When the reaction SiH3(NiPr2) → SiH2(NiPr2)* + H* (SiH3(NiPr2) = (diisopropylamino)silane) at a full inhibitor layer of aniline (bound by aniline → C6H6N* + ½ H2; 2.7 per nm²) on pristine W(110) (supercell area of 1.48 nm²) is calculated with r2SCAN+rVV10 (remark: not checked against measurements), the ΔE_rxn (separated reactants → adsorbed products) is -1.90 eV.

We ran optB88-vdW//r2SCAN+rVV10 on the reaction MoCl5 → MoCl4(Cl)* + Cl* (in which the surface's Si-Cl bond parts, with what it took from the surface in brackets) on Si(100)-(2×1), with one Cl on each dimer atom (1.18 nm² cell) (remark: not checked against measurements) and found that its ΔE_rxn (separated reactants → adsorbed products) is -0.46 eV.